cubic IrGaGe in F-43m was studied in HISS (remark: without LO-TO splitting), where its top optical phonon equals 180 cm-1.